crystal & space group & functional & ρλ figure of merit [10⁻¹⁶ Ω m²] & resistivity × electron MFP, best axis [10⁻¹⁶ Ω m²] & (ρλ)_max (worst axis) [10⁻¹⁶ Ω m²] & transport spin polarization (negative if minority spins dominate) [%] \\
\hline
hexagonal DyAgSi & #189 & r2SCAN meta-GGA & 91.6 & 60.8 & 122.7 & 0.00 \\